Simulation summary

Ti4CuNiAl6 (P-3m1) by r2SCAN (remark: doubtful) → energy of mixing ΔE_mix (reference states: Ti2NiAl3 and Ti2CuAl3, both in space group P63/mmc) -0.784 meV per atom